compound  space group  system  theory  result
orthorhombic neodymium(III) sulfide  -  -  a photovoltaic cell's simulation (drift-diffusion, with HSE06's gap and AMSET on r²SCAN's bands)  photovoltaic efficiency η in sunlight 7.76 %; fill factor under solar illumination 73 %; short-circuit responsivity under the solar spectrum 158 mA/W; open-circuit voltage under solar illumination 0.67 V
GeTe2  I-42d  -  a photovoltaic cell's simulation (drift-diffusion, with HSE06's gap and AMSET on r²SCAN's bands)  photovoltaic efficiency η in sunlight 0.583 %; fill factor under solar illumination 33 %; short-circuit responsivity under the solar spectrum 284 mA/W; open-circuit voltage under solar illumination 0.06 V
rhombohedral SnAs2S6  R3  -  a photovoltaic cell's simulation (drift-diffusion, with HSE06's gap and AMSET on r²SCAN's bands)  photovoltaic efficiency η in sunlight 7.67 %; fill factor under solar illumination 80 %; short-circuit responsivity under the solar spectrum 93 mA/W; open-circuit voltage under solar illumination 1.03 V
orthorhombic Ti3SnO8  Cmmm  light: sun, lifetime: 1, gap: HSE06, bands: semilocal  a photovoltaic cell's simulation (drift-diffusion, with HSE06's gap and AMSET on r²SCAN+U's bands)  photovoltaic efficiency η in sunlight 0.313 %; open-circuit voltage under solar illumination 2.32 V; short-circuit responsivity under the solar spectrum 2 mA/W; fill factor under solar illumination 74 %
monoclinic RhSbAs  P21/c  -  a photovoltaic cell's simulation (drift-diffusion, with HSE06's gap and AMSET on r²SCAN's bands)  photovoltaic efficiency η in sunlight 0.281 %; fill factor under solar illumination 28 %; short-circuit responsivity under the solar spectrum 466 mA/W; open-circuit voltage under solar illumination 0.02 V
Ho2S3  Pnma  -  a photovoltaic cell's simulation (drift-diffusion, with HSE06's gap and AMSET on r²SCAN's bands)  photovoltaic efficiency η in sunlight 5.97 %; fill factor under solar illumination 67 %; short-circuit responsivity under the solar spectrum 190 mA/W; open-circuit voltage under solar illumination 0.47 V